Calculated properties

Calculations on Co at the Σ = 9 (221)[11̄0] symmetric tilt grain boundary in fcc Ir (substituting for Ir, 1.13 solute atoms per nm²) with LDA + Landauer transport (remark: the same calculation in r2SCAN missed its lab check on pure metals' clean boundaries; what a magnetic solute adds depends strongly on the functional; may not be converged) yield a ΔRA relative to the clean boundary of 0.026 fΩ m², a RA of 0.631 fΩ m², an average reflection probability R of 55.6 % and an areal Landauer conductance of 0.8808 ×10¹⁵ S/m².
Calculations on O at the Σ3 (112)[11̄0] symmetric tilt grain boundary (coherent twin) in bcc W (interstitial, 8.13 solute atoms per nm²) with PBEsol + Landauer transport (remark: the same calculation in r2SCAN missed its lab check on pure metals' clean boundaries; may not be converged) yield a ΔRA relative to the clean boundary of 0.603 fΩ m², a RA of 1.57 fΩ m², an average reflection probability R of 59.0 % and an areal Landauer conductance of 0.3768 ×10¹⁵ S/m².